Calculated properties

Q: What does DFT-PBEsol give for rock-salt sodium iodide?
A: The cell parameter a is 6.392 Å, the ρ is 3.812 g cm⁻³, the nearest-neighbor distance averaged over all atoms is 3.196 Å, the shortest Na nearest-neighbour distance is 3.196 Å and the maximum distance from Na to its first-shell neighbors is 3.196 Å.
In the lab, it shows a = 6.46 Å (rock-salt (B1), 298 K) and a density of 3.667 g/cm³ (cubic, 298 K).